compound  space group  system  theory  remark  result  measured
In5NP3As  Imm2  -  DFT-PBEsol  -  Voigt–Reuss–Hill shear modulus 31.36 GPa; E_Hill 82.21 GPa; νH 0.311; Vickers hardness (empirical model) 4.735 GPa; longitudinal sound velocity vl (polycrystalline) 4.631 km s⁻¹; polycrystalline shear wave velocity 2.426 km s⁻¹  -
chalcopyrite CdSnP2  -  sheared by +4.5% between the [001] and [100] axes  DD-RSH-CAM  -  calculated energy band gap 0.97 eV  unstrained CdSnP2 (chalcopyrite, I-42d): band gap = 1.17 eV (direct, lowest interband transition A)
1T-PdS2  -  at the lattice parameters of PdSe2  r2SCAN+rVV10  -  density of states within about 0.2 eV of the Fermi energy 0.270 states/eV per atom; average electron speed at the Fermi level 3.140 10⁵ m/s  -
InZnAs2  No. 10  -  PET-OMat-S (machine-learned potential)  without LO-TO splitting  highest phonon wavenumber at q = 0 (without LO–TO splitting) 205 cm⁻¹  -
V2Se  No. 129  -  r2SCAN+D3(BJ)  -  density of states within about 0.4 eV of the Fermi energy 0.748 states/eV per atom; Γ-point frequency of the computational cell's topmost phonon branch 337.3 cm⁻¹  -
TaMnFeSn  No. 216  -  DFT-PBEsol  -  enthalpy of formation -0.17 eV/atom  -
In5As4Sb  No. 160  at the lattice parameters of In5P4Sb  DFT-r2SCAN  without LO-TO splitting  highest phonon wavenumber at q = 0 (without LO–TO splitting) 245 cm⁻¹  -
TiHg  P4/nmm  -  PET-MAD-S 1.6 (machine-learned potential)  -  lowest ω_opt(Γ) (< 0 if imaginary) 49.87 cm⁻¹  -